Al5Cu2Ni3 (space group #123) (-3% [110] uniaxial strain) was studied in DFT-PBE, where its calculated band gap equals 0.00 eV.

juangodoyite (CuNa2C2O6) was studied in DFT-PBE, where its largest spin moment on one atom equals 0.573 μB.

ordered GaTe0.75S0.25 (space group #156) (under biaxial strain of -3% in the (0001) plane) was studied in PBE+D3(BJ), where its energy relative to the unstrained cell equals 15.69 meV/atom and its mean in-plane stress, positive in tension equals -3.071 GPa.

Ge2ZrSnO6 (space group I4mm) (at 6 GPa) was studied in HSE06@PBE, where its calculated smallest direct gap equals 3.558 eV.